First-principles data

[r2SCAN] (001) K2In2B2P4O18H2 surface (P-1), terminated by O over K: outward relaxation of surface O atoms relative to the slab center = 0.06 Å
[r²SCAN with HSE06 band edges] Ti5BaO11 (P21/c), titanium-site tantalum, site 4e at 0.48 0.51 0.73, in the growth that favours it most (remark: further charges may be stable): defect formation energy at the valence band maximum (q = +1) = -3.54 eV
[r²SCAN with HSE06 band edges] β-Zn2P2O7, zinc-site magnesium, in the growth that favours it most: defect formation energy at the valence band maximum (q = 0) = 0.01 eV
[r²SCAN with HSE06 band edges] ZnBeGe2As4 (I-4), beryllium vacancy defect: acceptor ionization energy (0/-1) = 0.03 eV, E_c − ε(0/-1) = 1.28 eV, ε(-1/-2) − E_v = 0.10 eV, E_c − ε(-1/-2) = 1.20 eV
[r²SCAN with HSE06 band edges] 4H-SiC (P63mc), Be on C's site, site 2a at 0 0 0.19 (remark: further charges may be stable): emission linewidth at room temperature for hole capture by the -1 charge state = 0.42 eV
[HSE06] (11-23) BiCr3B4O12 surface (R32), terminated by O (out of BO) over a half-occupied layer of O and Cr, from the bulk band edges: electron affinity = 2.22 eV
[r2SCAN] (001) Sn3InIr2Ba2 surface (Cm), terminated by Sn over BaIr and In: work function Φ = 3.77 eV
[r2SCAN] (010) CaN6 surface (Fddd), terminated by 2 N over CaN2, from the bulk band edges: electron affinity = 2.50 eV
[r²SCAN with HSE06 band edges] InZnPS (R3m), zinc vacancy defect, in the growth that favours it most (remark: further charges may be stable): defect formation energy at the valence band maximum (q = +2) = 2.71 eV, defect formation energy at the valence band maximum (q = -1) = 2.15 eV, defect formation energy at the valence band maximum (q = -2) = 2.88 eV
[HSE06] (001) VAgP2Se6 surface (P1), terminated by 3 Se over P, from the bulk band edges: electron affinity = 4.40 eV
[r2SCAN] (100) PtNi surface (C2/m), terminated by Ni over Pt: m_loc of the uppermost Ni sites = 1.06 Bohr magnetons, m_loc of the uppermost Pt sites = 0.39 Bohr magnetons
[r2SCAN] YMn2Ge2 (I4/mmm), (001) surface, ending in Ge over 2 Mn: work function Φ = 4.92 eV
[r²SCAN+rVV10] AgGa0.75In0.25Te2 (I-42d), substitutionally disordered alloy: formation energy per atom = -0.30 eV per atom
[HSE06] corundum Al2O3, interstitial carbon (C_i) diffusion, q = -2 (remark: this method missed its lab check): migration energy for three-dimensional diffusion = 2.08 eV
[r2SCAN] (01-15) Fe2TmO4 surface (R-3m), terminated by Fe over O, O and Tm: E_surf = 1.08 J m⁻²
[r2SCAN] Bi12Ge0.333Sn0.667O20 (I23), substitutionally disordered alloy: formation energy per atom = -1.34 eV per atom
[r²SCAN+rVV10 with HSE06 band edges] CdSiSb2 (I-42d), Sb on Cd's site (remark: further charges may be stable): zero-phonon line (ZPL) for hole capture at q = -1 = 0.51 eV, lattice reorganization energy λ (h⁺ capture, initial q = -1) = 0.17 eV, average phonon energy for hole capture in charge state -1 = 13 meV, lower limit of the Huang-Rhys parameter for hole capture at q = -1 = 13.1, classical barrier ΔE_b for non-radiative hole capture in the -1 charge state = 0.16 eV, luminescence band maximum for radiative capture of a hole by the defect with charge -1 = 0.34 eV
[r2SCAN] (01-12) Al6Ge5 surface (R-3c), terminated by Al over Ge: offset of occupied surface levels above the VB edge = 0.15 eV, half the trace of the surface stress tensor (tensile positive) = 0.6 N/m
[r2SCAN] (100) CaBa2SeO6 surface (Fm-3m), terminated by CaSeO4 over O, from the bulk band edges: VBM depth below vacuum = 5.71 eV
[r²SCAN+rVV10] CoLa2C (Immm): net spin moment = 0.00 μB/atom
[r2SCAN] (10-2) TaInSrO5 surface (C2/c), terminated by O over O and SrInTaO, from the bulk band edges: electron affinity = 2.58 eV
[r²SCAN+rVV10 with HSE06 band edges] DyAl3Cl12 (P3112), Si on Al's site, site 6c at 0.03 0.44 0.27 (remark: further charges may be stable): zero-phonon line (ZPL) for hole capture at q = -1 = 3.87 eV, lattice reorganization energy λ (h⁺ capture, initial q = -1) = 1.47 eV, average phonon energy for hole capture in charge state -1 = 35 meV, classical barrier ΔE_b for non-radiative hole capture in the -1 charge state = 0.98 eV, luminescence band maximum for radiative capture of a hole by the defect with charge -1 = 2.40 eV, emission linewidth at room temperature for hole capture by the -1 charge state = 0.70 eV
[r2SCAN] Y0.25Al0.75B2 (P6/mmm), substitutionally disordered alloy: formation energy per atom = -0.14 eV per atom
[r2SCAN] CuCaSeF (P4/nmm), neutral calcium vacancy defect, Ca-rich: formation energy before relaxation = 5.88 eV, ΔM_net = 0.0 Bohr magnetons